DFT results

Q: What does PBEsol+SOC give for Fe₂Ni₃Pd₃ in Pmmm (ε_biax = -3% in the (001) plane)?
A: The calculated bandgap is 0.00 eV.

Q: What does r²SCAN give for Ag₁₀AlCd in C2/m (ε_biax = -2.25% in the (010) plane)?
A: The calculated bandgap is 0.00 eV.